DFT results

When Ga6PSb2As3 in P1, #1 is calculated with PET-OMat-S (machine-learned potential), the energy relative to the composition-weighted average of Ga6PAs5 and Ga6PSb5 in their C2 forms is 13.33 meV atom⁻¹.